First-principles data

Q: What does r2SCAN+rVV10 give for MgCd₃TeS₃ [P3m1]?
A: The net magnetic moment is 0.00 μB per atom.

Task: estimate the r2SCAN+U result for BeV₂O₆ [P1̄].
Answer: net magnetic moment 0.00 μB per atom

Q: What does r2SCAN give for CeN₂ [C2/c]?
A: The net magnetic moment is 0.00 μB per atom.

Task: estimate the r2SCAN result for Ba4Ta7O15 [P4/mmm].
Answer: net magnetic moment 0.00 μB per atom

Task: estimate the r2SCAN+rVV10 result for Sn₉Te₈ [P4/m].
Answer: net magnetic moment 0.00 μB per atom

Q: What does HSE06 give for Zn2PBr [Pna21]?
A: The net magnetic moment is 0.00 μB per atom.

Task: estimate the r2SCAN+rVV10 result for Al₃C [R3̄m].
Answer: net magnetic moment 0.00 μB per atom

Task: estimate the HSE06 result for Sr8PbZn15O24 [Pmm2].
Answer: net magnetic moment 0.00 μB per atom